Simulation summary

According to HSE06 ΔSCF on r²SCAN+rVV10 geometries, a Cl atom (bonded to Si; one of 4 alike) of intact adsorbed Si2Cl6 on surface-hydroxylated (0001) α-Al2O3 (areal density of bridging OH = 15.3 nm⁻²) (adsorption density 0.73 nm⁻²) (remark: its lab check passed, but had no case like this; partly dissociated, with a bond stretched by over 18%; a bond of the surface opens) has a BE(Cl 2p3/2) relative to E_vac of the surface prior to adsorption (single-line experimental calibration) of 203.63 eV.
According to PBEsol ΔSCF on r²SCAN+rVV10 geometries, a Cl atom (bonded to Si; Cl-Si 2.26 Å) of intact adsorbed Si2Cl6 on bare Si(100) slab with p(2×2) dimer buckling (adsorption density 0.85 nm⁻²) (remark: its lab check passed, but had no case like this; at best metastable, as a reacted form is lower) has a BE(Cl 2p3/2) relative to E_vac of the surface prior to adsorption (single-line experimental calibration) of 203.12 eV.
According to RPBE ΔSCF on r²SCAN+rVV10 geometries, a Cl atom (bonded to Ta, and to 2 Mo of the surface; one of 2 alike) of intact adsorbed TaCl5 on bare Mo(110) (coverage 0.89 per nm²) (remark: its lab check passed, but had no case like this; at best metastable, as a reacted form is lower) has a Cl 2p3/2 core-level binding energy relative to EF (calibrated against one experimental peak) of 199.19 eV.
According to r²SCAN ΔSCF on r²SCAN+rVV10 geometries, a Cl atom (bonded to Hf, and to Ru of the surface; one of 2 alike) of intact adsorbed HfCp2Cl2 on Ru(0001) surface with a 1/4 ML p(2×2) oxygen adlayer in hcp hollow sites (adsorption density 0.99 nm⁻²) (remark: its lab check passed, but had no case like this) has a Cl 2p3/2 core-level binding energy relative to EF (calibrated against one experimental peak) of 198.37 eV.
According to HSE06 ΔSCF on r²SCAN+rVV10 geometries, a Cl atom (bonded to Hf; one of 3 alike) of intact adsorbed HfCl4 on fluorinated monoclinic HfO2(-111) surface (18.3 F/nm²) (adsorption density 0.76 nm⁻²) (remark: its lab check passed, but had no case like this; the surface is metastable, as it has a lower form; partly dissociated, with a bond stretched by over 18%; a bond of the surface opens) has a BE(Cl 2p3/2) relative to E_vac of the surface prior to adsorption (single-line experimental calibration) of 204.86 eV.
According to HSE06 ΔSCF on r²SCAN+rVV10 geometries, a Cl atom (in C2H5Cl3Ta; bonded to Ta; accepting an H bond from O; one of 3 alike) of the adsorbed product of the step O-TaCl4* + BEt3 → O-TaEtCl3* + BEt2Cl (earlier: TaCl5 binds at O-H and loses Cl as HCl) on (101) face of alpha-cristobalite SiO2 carrying 4.9 hydroxyls per square nanometre as single silanols (adsorption density 0.61 nm⁻²) (remark: its lab check passed, but had no case like this; the product may have lower forms) has a BE(Cl 2p3/2) relative to E_vac of the surface prior to adsorption (single-line experimental calibration) of 204.96 eV.
At the RPBE ΔSCF on r²SCAN+rVV10 geometries level, a Cl atom (bonded to Ir of the surface) of reacted HCl (split into Cl (on Ir) and H (on Ir)) on Ir(111), with a quarter layer of O in fcc hollows (2×2) (coverage 0.98 per nm²) (remark: other products may be lower) shows a Cl 2p3/2 core-level binding energy relative to EF (calibrated against one experimental peak) of 196.98 eV.
According to PBEsol ΔSCF on r²SCAN+rVV10 geometries, a Cl atom (bonded to 3 Cu of the surface; one of 2 alike) of reacted InCl3 (split into ClIn (on Cu) and 2 × Cl (on Cu)) on adsorbate-free Cu(111) (adsorption density 1.14 nm⁻²) (remark: its lab check passed, but had no case like this; other products may be lower) has a Cl 2p3/2 core-level binding energy relative to EF (calibrated against one experimental peak) of 198.34 eV.
At the r²SCAN ΔSCF on r²SCAN+rVV10 geometries level, a Cl atom (bonded to Ti, and to In of the surface) of intact adsorbed TiCl4 on pristine am-InGaZnO4 surface (adsorption density 0.86 nm⁻²) (remark: its lab check passed, but had no case like this; one small patch, and a learned potential made the glass) shows a BE(Cl 2p3/2) relative to E_vac of the surface prior to adsorption (single-line experimental calibration) of 204.72 eV.